formula & space group & theory & volume per atom [Å³/atom] \\
\hline
GdMn$_{2}$Si$_{2}$ & I4/mmm & PET-OMat-S (machine-learned potential) & 15.8 \\
SrLa$_{5}$In$_{6}$ & Immm & DFT (PBEsol) & 29.9 \\